{"formula": "amorphous In-Ga-Zn oxide (In:Ga:Zn = 10:1:1)", "case": "In atom (bonded to 5 O; to 6 O without the defect; 2.17 Å from the defect) at an O vacancy (charge 0; the missing O was bonded to 3 In; nearest metals In at 2.1 Å, In at 2.2 Å, In at 2.8 Å, In at 3.6 Å and In at 3.6 Å)", "xc": "LAK on r2SCAN geometries", "remark": "such values missed their lab check, which had only other elements; a learned potential made the glass; it may ionize in a larger cell; includes a lasting rearrangement of the glass", "C_Q(¹¹⁵In) [MHz]": 247}
{"formula": "a-In-Ga-O (cation ratio In:Ga = 3:1)", "case": "In atom (neighbours O at 2.07, 2.11, 2.14 and 2.34 Å; H at 1.73 Å; nearest metal In at 3.45 Å; 1.73 Å from the defect) at interstitial H (charge -1; as H on metal; nearest metals In at 1.7 Å, In at 2.0 Å, In at 3.0 Å, In at 3.3 Å and In at 3.4 Å)", "xc": "HSE06 on r2SCAN geometries", "remark": "such values missed their lab check, which had only other elements; a learned potential made the glass; usually not the lowest form at this charge", "C_Q(¹¹⁵In) [MHz]": -251, "η_Q": 0.35}
{"formula": "a-In-Zn-O (cation ratio In:Zn = 1:1)", "case": "In atom (bonded to 5 O at 2.05 to 2.27 Å), undefected host, quenched structure no. 6", "xc": "r2SCAN with semicore states", "remark": "such values missed their lab check, which had only other elements; a learned potential made the glass", "C_Q(¹¹⁵In) [MHz]": -319}
{"formula": "a-In-Zn-O (cation ratio In:Zn = 5:1)", "case": "In atom (bonded to 5 O at 2.08 to 2.18 Å), undefected host, quenched structure no. 6", "xc": "r2SCAN with semicore states", "remark": "such values missed their lab check, which had only other elements; a learned potential made the glass", "C_Q(¹¹⁵In) [MHz]": 238}
{"formula": "amorphous In-Ga oxide (In:Ga = 2:1)", "case": "In atom (bonded to 6 O; 3.23 Å from the defect) at an O vacancy holding one H (charge +1; as H on metal; the missing O was bonded to 2 In and 1 Ga; nearest metals Ga at 1.9 Å, In at 2.1 Å, In at 2.4 Å, Ga at 3.0 Å and In at 3.1 Å)", "xc": "r2SCAN", "remark": "such values missed their lab check, which had only other elements; a learned potential made the glass", "C_Q(¹¹⁵In) [MHz]": 285, "η_Q": 0.86}
{"formula": "amorphous In-Ga-Zn oxide (In:Ga:Zn = 2:3:1)", "case": "In atom (bonded to 5 O; to 6 O without the defect; 2.97 Å from the defect) at an O vacancy holding one H (charge -1; as H on metal; the missing O was bonded to 1 In, 2 Ga and 1 Zn; nearest metals Ga at 1.6 Å, Ga at 1.8 Å, Zn at 2.5 Å, In at 2.8 Å and Ga at 3.3 Å)", "xc": "LAK on r2SCAN geometries", "remark": "such values missed their lab check, which had only other elements; a learned potential made the glass; metals trap two of the electrons, and in HSE06 such forms are almost never as stable as charge +1", "C_Q(¹¹⁵In) [MHz]": 184}
{"formula": "a-In-Zn-O (cation ratio In:Zn = 2:1)", "case": "In atom (bonded to 6 O; 2.54 Å from the defect) at interstitial H (charge -1; as a hydroxyl; nearest metals Zn at 2.4 Å, In at 2.5 Å, Zn at 2.8 Å, Zn at 2.8 Å and Zn at 2.9 Å)", "xc": "r2SCAN", "remark": "such values missed their lab check, which had only other elements; a learned potential made the glass; it may ionize in a larger cell; metals trap two of the electrons, and in HSE06 such forms are almost never as stable as charge +1; includes a lasting rearrangement of the glass", "C_Q(¹¹⁵In) [MHz]": 125, "η_Q": 0.74}
{"formula": "amorphous phase of In-Ga-Zn-O with 2:1:3 cation stoichiometry", "case": "In atom (bonded to 5 O and 1 H; to 5 O without the defect; 1.88 Å from the defect) at interstitial H (charge -1; as H on metal; nearest metals Zn at 1.9 Å, In at 1.9 Å, Zn at 2.1 Å, Zn at 2.2 Å and In at 3.4 Å)", "xc": "LAK on r2SCAN geometries", "remark": "such values missed their lab check, which had only other elements; a learned potential made the glass; usually not the lowest form at this charge; includes a lasting rearrangement of the glass", "C_Q(¹¹⁵In) [MHz]": 234}
{"formula": "a-In-Ga-O (cation ratio In:Ga = 1:1)", "case": "In atom (neighbours O at 2.06, 2.09, 2.17, 2.17 and 2.23 Å; nearest metal In at 3.09 Å; 2.61 Å from the defect) at an O vacancy (charge +2; the missing O was bonded to 3 In and 1 Ga; nearest metals In at 2.4 Å, In at 2.4 Å, Ga at 2.5 Å, In at 2.6 Å and Ga at 3.1 Å)", "xc": "HSE06 on r2SCAN geometries", "remark": "such values missed their lab check, which had only other elements; a learned potential made the glass; includes a lasting rearrangement of the glass", "C_Q(¹¹⁵In) [MHz]": 296, "η_Q": 0.81}
{"formula": "amorphous phase of In-Ga-Zn-O with 3:2:1 cation stoichiometry", "case": "In atom (bonded to 6 O at 2.08 to 2.50 Å), undefected host, quenched structure no. 6", "xc": "LAK on r2SCAN geometries", "remark": "such values missed their lab check, which had only other elements; a learned potential made the glass", "C_Q(¹¹⁵In) [MHz]": 250}
{"formula": "a-InGaZnO4 (low density, 5.24 g/cc)", "case": "In atom (with a share of the trapped electrons; neighbours O at 2.09, 2.19, 2.21 and 2.57 Å; nearest metal In at 2.74 Å; 1.56 Å from the defect) at an O vacancy with one H 3.9 Å away (charge -1; as H on metal; the missing O was bonded to 2 In and 1 Ga; the metals nearest to the vacant site are In at 1.6 Å, In at 2.0 Å, In at 2.9 Å, In at 3.5 Å and Ga at 3.5 Å)", "xc": "HSE06 on r2SCAN geometries", "remark": "such values missed their lab check, which had only other elements; a learned potential made the glass; metals trap two of the electrons, and in HSE06 such forms are almost never as stable as charge +1", "C_Q(¹¹⁵In) [MHz]": -374, "η_Q": 0.09}
{"formula": "a-In-Ga-O (cation ratio In:Ga = 1:5)", "case": "In atom (bonded to 6 O; 3.98 Å from the defect) at an O vacancy with two H 4.0 and 5.8 Å away (charge +2; as one H on metal and a hydroxyl; the missing O was bonded to 3 Ga; the metals nearest to the vacant site are Ga at 2.1 Å, Ga at 2.2 Å, Ga at 2.6 Å, Ga at 2.8 Å and Ga at 3.0 Å)", "xc": "r2SCAN", "remark": "such values missed their lab check, which had only other elements; a learned potential made the glass; includes a lasting rearrangement of the glass; the sign means little, as η is near 1", "C_Q(¹¹⁵In) [MHz]": -163, "η_Q": 0.90}
{"formula": "amorphous phase of In-Ga-Zn-O with 3:1:1 cation stoichiometry", "case": "In atom (bonded to 6 O; 3.11 Å from the defect) at interstitial H (charge -1; as a hydroxyl; nearest metals Ga at 2.4 Å, In at 2.5 Å, In at 2.6 Å, Ga at 2.9 Å and In at 3.1 Å)", "xc": "HSE06 on r2SCAN geometries", "remark": "such values missed their lab check, which had only other elements; a learned potential made the glass; it may ionize in a larger cell; metals trap two of the electrons, and in HSE06 such forms are almost never as stable as charge +1; includes a lasting rearrangement of the glass", "C_Q(¹¹⁵In) [MHz]": 118}
{"formula": "a-In-Zn-O (cation ratio In:Zn = 1:2)", "case": "In atom (neighbours O at 2.03, 2.06, 2.10, 2.17 and 2.36 Å; nearest metal Zn at 3.00 Å; 1.95 Å from the defect) at an O vacancy (charge +2; the missing O was bonded to 2 In and 2 Zn; nearest metals Zn at 1.9 Å, In at 1.9 Å, Zn at 2.0 Å, In at 2.5 Å and Zn at 3.0 Å)", "xc": "r2SCAN", "remark": "such values missed their lab check, which had only other elements; a learned potential made the glass", "C_Q(¹¹⁵In) [MHz]": 256, "η_Q": 0.82}
{"formula": "In2O3 in the amorphous state", "case": "In atom (bonded to 5 O; 3.55 Å from the defect) at interstitial H (charge -1; as H on metal; nearest metals In at 1.9 Å, In at 2.8 Å, In at 2.8 Å, In at 3.1 Å and In at 3.5 Å)", "xc": "LAK on r2SCAN geometries", "remark": "such values missed their lab check, which had only other elements; a learned potential made the glass; usually not the lowest form at this charge", "C_Q(¹¹⁵In) [MHz]": 203}
{"formula": "amorphous In-Ga-Zn oxide (In:Ga:Zn = 4:1:1)", "case": "In atom (bonded to 6 O at 2.13 to 2.24 Å), defect-free, quenched sample 6", "xc": "r2SCAN with semicore states", "remark": "such values missed their lab check, which had only other elements; a learned potential made the glass", "C_Q(¹¹⁵In) [MHz]": 189}
{"formula": "amorphous phase of In-Ga-Zn-O with 5:1:3 cation stoichiometry", "case": "In atom (bonded to 5 O at 2.07 to 2.29 Å) (the higher in coupling of 2 such), undefected host, quenched structure no. 6", "xc": "LAK on r2SCAN geometries", "remark": "such values missed their lab check, which had only other elements; a learned potential made the glass", "C_Q(¹¹⁵In) [MHz]": 194}
{"formula": "amorphous phase of In-Ga-Zn-O with 2:1:1 cation stoichiometry", "case": "In atom (bonded to 5 O; 3.17 Å from the defect) at an O vacancy holding one H (charge -1; as H on metal; the missing O was bonded to 3 In and 1 Zn; nearest metals Zn at 1.7 Å, In at 1.9 Å, In at 2.0 Å, In at 2.4 Å and Ga at 3.7 Å)", "xc": "HSE06 on r2SCAN geometries", "remark": "such values missed their lab check, which had only other elements; a learned potential made the glass; it may ionize in a larger cell; metals trap two of the electrons, and in HSE06 such forms are almost never as stable as charge +1", "C_Q(¹¹⁵In) [MHz]": -213}